PdNi3Sn2Si2 in Pm, No. 6, -1.5% (001) biaxial strain, out-of-plane dimension fixed; PET-OMAD-S (machine-learned potential); energy relative to the unstrained cell: 6.800 meV/atom; mean in-plane stress, positive in tension: -5.039 GPa
PbCdTe2 in R-3m, No. 166, -0.5% biaxial strain parallel to (0001); PET-OMat-S (machine-learned potential); energy relative to the unstrained cell: 0.307 meV/atom; mean in-plane stress, positive in tension: -0.290 GPa
tantalum(V) oxide in Cmmm, No. 65, -1.5% biaxial strain parallel to (001); PET-OMAD-S (machine-learned potential); energy relative to the unstrained cell: 11.60 meV/atom; mean in-plane stress, positive in tension: -9.372 GPa
ordered Hf0.5Ti0.5O2 in I-4m2, No. 119, +2% [001] uniaxial strain; MACE-MPA-0 (machine-learned potential); energy relative to the unstrained cell: 2.130 meV/atom; uniaxial stress, positive in tension: 2.583 GPa
ordered Sn0.2Si0.8C in P3m1, No. 156, -0.8% biaxial strain parallel to (0001); PET-OMAD-S (machine-learned potential); energy relative to the unstrained cell: 2.342 meV/atom; mean in-plane stress, positive in tension: -4.084 GPa
RuCoNiSi6 in Imm2, +0.5% biaxial strain in the (001) plane; PET-OMat-S (machine-learned potential); energy relative to the unstrained cell: 0.443 meV/atom; mean in-plane stress, positive in tension: 1.027 GPa
rutile germanium oxide, -0.5% biaxial strain parallel to (001); r2SCAN; energy relative to the unstrained cell: 0.659 meV/atom; mean in-plane stress, positive in tension: -2.137 GPa
GaAl5PAs5 in P3m1, No. 156, -0.75% biaxial strain parallel to (0001); SevenNet-l3i5 (machine-learned potential); energy relative to the unstrained cell: 0.545 meV/atom; mean in-plane stress, positive in tension: -0.645 GPa
rutile TiO2 in P42/mnm, +3.6% biaxial strain in the (001) plane, other dimensions held; LDA; energy relative to the unstrained cell: 36.70 meV/atom; mean in-plane stress, positive in tension: 14.74 GPa
KY2AgO4 in C2/m, No. 12, -1.6% biaxial strain parallel to (010); PBEsol; energy relative to the unstrained cell: 4.823 meV/atom; mean in-plane stress, positive in tension: -3.100 GPa
δ-tungsten mononitride, +2.4% [1-100] uniaxial strain; PBEsol (remark: doubtful); energy relative to the unstrained cell: 9.684 meV/atom
3C-SiC in F-43m, -0.5% biaxial strain in the (001) plane; GFN1-xTB (tight binding); energy relative to the unstrained cell: 0.620 meV/atom; mean in-plane stress, positive in tension: -1.770 GPa
ordered Mg0.75Zn0.25O in Cmmm, No. 65, -1% biaxial strain parallel to (001); rigid-ion Morse (force field); energy relative to the unstrained cell: 2.095 meV/atom; mean in-plane stress, positive in tension: -3.616 GPa
rock-salt scandium mononitride, -0.75% biaxial strain parallel to (001); PET-MAD-S 1.6 (machine-learned potential); energy relative to the unstrained cell: 2.025 meV/atom; mean in-plane stress, positive in tension: -3.848 GPa
MgZn2O3 in P3m1, -0.75% biaxial strain in the (0001) plane; PBEsol; energy relative to the unstrained cell: 0.960 meV/atom; mean in-plane stress, positive in tension: -1.605 GPa
Mg2TiSnO6 in R3, -2.4% biaxial strain in the (10-10) plane; rigid-ion Morse (force field); energy relative to the unstrained cell: 11.78 meV/atom; mean in-plane stress, positive in tension: -7.344 GPa
CeHf3Si4 in Pm, No. 6, -0.5% [100] uniaxial strain; SevenNet-l3i5 (machine-learned potential); energy relative to the unstrained cell: 0.261 meV/atom; uniaxial stress, positive in tension: -0.905 GPa
TiSe2O6 in P21/c, -1.5% biaxial strain in the (100) plane; PBE; energy relative to the unstrained cell: 0.883 meV/atom; mean in-plane stress, positive in tension: -0.718 GPa
ordered MgSe0.25Te0.75 in P3m1, No. 156, +1.5% biaxial strain parallel to (0001); PET-OMat-S (machine-learned potential); energy relative to the unstrained cell: 2.699 meV/atom; mean in-plane stress, positive in tension: 0.886 GPa
CdZn3Te4 in P3m1, +1.5% uniaxial strain along [0001], other dimensions held; Stillinger-Weber (force field); energy relative to the unstrained cell: 1.583 meV/atom; uniaxial stress, positive in tension: 1.148 GPa
BiCoS3 in P4mm, +2% uniaxial strain along [001]; PBEsol (remark: doubtful); energy relative to the unstrained cell: 0.645 meV/atom
BaB2ZrO6 in R-3, No. 148, -2% biaxial strain parallel to (0001); PBEsol; energy relative to the unstrained cell: 6.311 meV/atom; mean in-plane stress, positive in tension: -3.692 GPa
ordered CsCl0.2Br0.8 in I4/m, No. 87, +1.5% [100]/[001] shear strain; BLYP; energy relative to the unstrained cell: 0.154 meV/atom; shear stress: 0.064 GPa
ordered In0.75Ga0.25P0.25Sb0.75 in Pmm2, No. 25, +2.25% biaxial strain parallel to (001); MACE-MPA-0 (machine-learned potential); energy relative to the unstrained cell: 5.366 meV/atom; mean in-plane stress, positive in tension: 1.179 GPa
alpha-lithium metaaluminate, +1.5% (0001) biaxial strain, out-of-plane dimension fixed; rigid-ion Morse (force field); energy relative to the unstrained cell: 6.128 meV/atom; mean in-plane stress, positive in tension: 7.954 GPa
ordered Ga0.5Al0.5N in P3m1, No. 156, +1.5% biaxial strain parallel to (10-10); PET-MAD-S 1.6 (machine-learned potential); energy relative to the unstrained cell: 6.057 meV/atom; mean in-plane stress, positive in tension: 5.795 GPa
Ba2OTe in R-3m, No. 166, +1.5% biaxial strain parallel to (11-20); PBE; energy relative to the unstrained cell: 1.326 meV/atom; mean in-plane stress, positive in tension: 0.499 GPa
TiMoN2 in P-6m2, No. 187, +0.8% biaxial strain parallel to (0001); CHGNet 0.3.0 (machine-learned potential); energy relative to the unstrained cell: 1.678 meV/atom; mean in-plane stress, positive in tension: 3.190 GPa
LuSi2NbO8 in I-4m2, +1.5% biaxial strain in the (001) plane; PBEsol; energy relative to the unstrained cell: 5.290 meV/atom; mean in-plane stress, positive in tension: 5.462 GPa
ordered Mg0.5Zn0.5O in P-6m2, No. 187, ε = +1.6% along [0001], all other strain components zero; revPBE+D3(BJ); energy relative to the unstrained cell: 2.195 meV/atom; uniaxial stress, positive in tension: 3.895 GPa
ordered Sn0.75Si0.25 in P3m1, No. 156, ε = -2.25% along [0001], all other strain components zero; PET-OMat-S (machine-learned potential); energy relative to the unstrained cell: 4.573 meV/atom; uniaxial stress, positive in tension: -2.072 GPa
trigonal LN, +1.2% biaxial strain parallel to (11-20); PBE; energy relative to the unstrained cell: 1.910 meV/atom; mean in-plane stress, positive in tension: 2.487 GPa